PBE predicts that TiN (under uniaxial strain of +0.5% in the [110] direction) has a DOS near E$_F$ (about ±0.2 eV) of 0.430 states/eV per atom, a ⟨v$_F$⟩ of 6.931 10⁵ m/s, a ΔE vs. the undeformed cell of 0.289 meV/atom and a uniaxial stress (tension positive) of 2.174 GPa.

TPSS predicts that NbMoCo6 in P4/mmm has a DOS near E$_F$ (about ±0.2 eV) of 0.666 states/eV per atom, a spin polarization P close to the Fermi level of -1.48 % and a highest spin magnetic moment among all atomic sites of 0.485 μB.

r²SCAN+rVV10 gives ReSSe in P-6m2 a DOS near E$_F$ (about ±0.2 eV) of 0.825 states/eV per atom.

r2SCAN gives orthorhombic Nb$_2$CN in Imm2, orthorhombic a DOS near E$_F$ (about ±0.2 eV) of 0.517 states/eV per atom and a ⟨v$_F$⟩ of 3.455 10⁵ m/s.

AM05 gives rock-salt LaSb in Fm-3m, cubic a DOS near E$_F$ (about ±0.2 eV) of 0.158 states/eV per atom and a ⟨v$_F$⟩ of 5.380 10⁵ m/s.

vdW-DF2 predicts that rhombohedral Mg$_3$Ag$_4$In in R-3m, rhombohedral (ε$_{biax}$ = +1% in the (0001) plane) has a DOS near E$_F$ (about ±0.2 eV) of 0.286 states/eV per atom.

LDA (VWN) gives trigonal AuCuSn$_2$ in P-3m1, trigonal (under uniaxial strain of +1.5% in the [0001] direction) a DOS near E$_F$ (about ±0.2 eV) of 0.329 states/eV per atom and a ⟨v$_F$⟩ of 11.15 10⁵ m/s.

LAK predicts that monoclinic Zr$_2$TiPtSi$_4$ in Pm, monoclinic (ε$_{biax}$ = -1% in the (001) plane) (remark: doubtful: the average over energy may be far from the value at the Fermi level itself, and can even change the other way) has a DOS near E$_F$ (about ±0.2 eV) of 0.402 states/eV per atom.

WC gives a freestanding sheet of CdSiSeTe$_2$ (uniaxial strain of -1% in the sheet plane, transverse to the shortest primitive vector) (remark: doubtful) a DOS near E$_F$ (about ±0.2 eV) of 0.370 states/eV per atom.

LDA gives monoclinic ordered Ta$_{0.5}$Nb$_{0.5}$N in C2/m, monoclinic a DOS near E$_F$ (about ±0.2 eV) of 0.191 states/eV per atom.

PBEsol gives trigonal BaGa$_2$H$_2$ in P-3m1, trigonal (under uniaxial strain of +1.5% in the [0001] direction) a DOS near E$_F$ (about ±0.2 eV) of 0.063 states/eV per atom, a ΔE vs. the undeformed cell of 0.385 meV/atom and a uniaxial stress (tension positive) of 0.732 GPa.

rev-vdW-DF2 predicts that CrAsBr in P-6m2 (on the lattice of MoAsBr) has a DOS near E$_F$ (about ±0.2 eV) of 1.155 states/eV per atom, a spin polarization P close to the Fermi level of 37.43 % and a highest spin magnetic moment among all atomic sites of 2.070 μB.

PBEsol gives hexagonal ordered In$_{0.5}$Al$_{0.5}$As in P-6m2, hexagonal a DOS near E$_F$ (about ±0.2 eV) of 0.483 states/eV per atom and a ⟨v$_F$⟩ of 4.650 10⁵ m/s.

PBE predicts that tetragonal PbSnO$_2$S in P4/mmm, tetragonal (remark: doubtful) has a DOS near E$_F$ (about ±0.2 eV) of 0.052 states/eV per atom.

WC gives orthorhombic TiNbO$_4$ in Cmmm, orthorhombic a DOS near E$_F$ (about ±0.2 eV) of 0.556 states/eV per atom.

WC predicts that L12 Pd$_3$Pt has a DOS near E$_F$ (about ±0.2 eV) of 1.983 states/eV per atom and a ⟨v$_F$⟩ of 2.672 10⁵ m/s.

RPBE predicts that trigonal TaCoCr in P3m1, trigonal has a DOS near E$_F$ (about ±0.2 eV) of 0.806 states/eV per atom, a ⟨v$_F$⟩ of 2.728 10⁵ m/s, a spin polarization P close to the Fermi level of -18.06 % and a highest spin magnetic moment among all atomic sites of 2.018 μB.

PBE predicts that cubic ScRu$_3$C in Pm-3m, cubic has a DOS near E$_F$ (about ±0.2 eV) of 0.683 states/eV per atom, an arithmetic mean of the Voigt and Reuss shear moduli of 141.3 GPa, an E$_{VRH}$ of 354.1 GPa, an elastic stiffness coefficient c$_{11}$ of 472.8 GPa, an elastic stiffness coefficient c$_{12}$ of 121.6 GPa and an elastic stiffness coefficient c$_{44}$ of 122.2 GPa.

vdW-DF predicts that hexagonal Ag$_4$NCl in P-6m2, hexagonal (using the Na$_4$NCl cell parameters) has a DOS near E$_F$ (about ±0.2 eV) of 0.260 states/eV per atom.

PBE gives tetragonal La$_2$NiSiS$_6$ in P4/mmm, tetragonal (at 5 GPa) a DOS near E$_F$ (about ±0.2 eV) of 0.284 states/eV per atom.

PBE predicts that trigonal VMoN$_2$ in P3m1, trigonal has a DOS near E$_F$ (about ±0.2 eV) of 0.427 states/eV per atom.

PBEsol predicts that tetragonal Ti$_2$AlCu in P4mm, tetragonal (using the Ti$_2$CoCu cell parameters) has a DOS near E$_F$ (about ±0.2 eV) of 0.895 states/eV per atom, a ⟨v$_F$⟩ of 2.671 10⁵ m/s, a direction-averaged ω$_p$ of 4.178 eV, an in-plane Drude plasma frequency of 4.340 eV, a c-axis Drude plasma frequency of 3.833 eV and an orientation-averaged ρλ product of 10.03 10⁻¹⁶ Ω m².

PBE predicts that Ti2GeSi3 in C2 (-4.5% biaxial strain in the (001) plane, other dimensions held) has a DOS near E$_F$ (about ±0.2 eV) of 0.363 states/eV per atom.

RPBE+D3 gives MgCu4Sn in F-43m (at 8 GPa) (remark: doubtful) a DOS near E$_F$ (about ±0.2 eV) of 0.141 states/eV per atom.

r²SCAN+D3(BJ) gives trigonal Hf$_2$TiSe$_4$Te$_2$ in P3m1, trigonal (ε$_{biax}$ = +2.4% in the (0001) plane) (remark: doubtful) a DOS near E$_F$ (about ±0.2 eV) of 0.097 states/eV per atom.

LDA predicts that FeB-type TiB has a DOS near E$_F$ (about ±0.2 eV) of 0.503 states/eV per atom.

PBE predicts that rhombohedral SbTe$_3$ in R3m, rhombohedral (at 2 GPa) has a DOS near E$_F$ (about ±0.2 eV) of 0.614 states/eV per atom and a ⟨v$_F$⟩ of 8.012 10⁵ m/s.

PBEsol gives SnSi2CGe2 in I-4m2 (remark: doubtful) a DOS near E$_F$ (about ±0.2 eV) of 0.324 states/eV per atom.

PBE gives monoclinic CoGe in C2/m, monoclinic a DOS near E$_F$ (about ±0.2 eV) of 0.575 states/eV per atom.

PBEsol gives hexagonal ErGa$_2$ in P6/mmm, hexagonal (ε$_{biax}$ = -1% in the (10-10) plane) a DOS near E$_F$ (about ±0.2 eV) of 1.785 states/eV per atom, a ⟨v$_F$⟩ of 1.629 10⁵ m/s, a spin polarization P close to the Fermi level of -73.54 %, a highest spin magnetic moment among all atomic sites of 2.490 μB, a ΔE vs. the undeformed cell of 1.742 meV/atom and a mean in-plane normal stress in the tension-positive convention of -1.474 GPa.

AM05 gives Ni2CuZn3 in P4/mmm (+2% biaxial strain in the (110) plane, other dimensions held) a DOS near E$_F$ (about ±0.2 eV) of 0.364 states/eV per atom.

PBE predicts that Ru has a DOS near E$_F$ (about ±0.2 eV) of 0.819 states/eV per atom and a ⟨v$_F$⟩ of 6.423 10⁵ m/s.